Calculated properties

m-hafnium oxide, N substitutional on O, charge 0, spin 1/2, on the O site with 3 Hf at a mean 2.08 Å, about C1 symmetry, nucleus: O with 3 Hf at 2.04 to 2.14 Å, 2.8 Å from the atom with the most spin
functional: r²SCAN on HSE06 geometries
remark: this charge is never the stable one; in a test radical the isotropic part was over 25% off the all-electron value
isotropic ¹⁷O hyperfine coupling a: -10.5 MHz
axial ¹⁷O hyperfine coupling b (A∥ = a + 2b): -5.92 MHz

tetragonal germanium dioxide, O vacancy, charge +1, spin 1/2, about C2v symmetry, nucleus: O with 3 Ge at 1.88 to 1.91 Å, 1.88 Å from the atom with the most spin, mean of 2 alike
functional: r²SCAN on HSE06 geometries
remark: this charge is never the stable one; in a test radical the isotropic part was over 25% off the all-electron value
isotropic ¹⁷O hyperfine coupling a: -25.4 MHz
axial ¹⁷O hyperfine coupling b (A∥ = a + 2b): -3.76 MHz

alpha-alumina (R-3c, No. 167), complex formed by the Al vacancy and a Ge substitutional on Al, charge 0, spin 1, about C1 symmetry, nucleus: O with 3 Al at 1.87 to 1.94 Å, with the most spin, mean of 2 alike
functional: PBEsol on HSE06 geometries
remark: the ground state is unsure
isotropic ¹⁷O hyperfine coupling a: -14.0 MHz
axial ¹⁷O hyperfine coupling b (A∥ = a + 2b): -45.8 MHz
quadrupole coupling eQVzz/h of ¹⁷O: -8.80 MHz
net spin on the atom (in its Voronoi cell): 0.595 electrons

bixbyite indium oxide (Ia-3, No. 206), Cu substitutional on In, charge -1, spin 1/2, on the In site with 6 O at a mean 2.19 Å, about C2 symmetry, nucleus: O with 3 In at 2.07 to 2.14 Å, 2.43 Å from the atom with the most spin, mean of 2 alike
functional: DD-PBE0 on HSE06 geometries
isotropic ¹⁷O hyperfine coupling a: 2.86 MHz
axial ¹⁷O hyperfine coupling b (A∥ = a + 2b): -0.51 MHz
net spin on the atom (in its Voronoi cell): -0.003 electrons